A Mg substitutional on In in GaInO4Zn (space group R3m) (ordered structure, +1 charge state) was studied in DFT-HSE06, where its distance between Mg and its 2 nearest O neighbours equals 2.01 angstrom, its stretching force constant between magnesium and each of its 2 nearest oxygen atoms equals 4.6 eV/Å², its magnesium–oxygen separation for the 3rd to 4th closest neighbouring oxygen atoms equals 2.09 angstrom, its k_stretch(Mg–O) for the 3rd–4th nearest O equals 2.8 eV/Å², its 5th shortest Mg–O interatomic distance equals 2.19 angstrom and its spring constant along the line from magnesium to the 5th closest oxygen atom equals 0.2 eV/Å².
Within DFT-r2SCAN, F on O's site next to interstitial F in α-quartz SiO2 (space group P3221) (charge 0, C1 symmetry) is found to have a shortest F–Si bond length at the defect of 1.581 angstrom, a defect bond length d_F-Si (2nd shortest) of 1.589 angstrom and a total spin magnetic moment of 0 μB.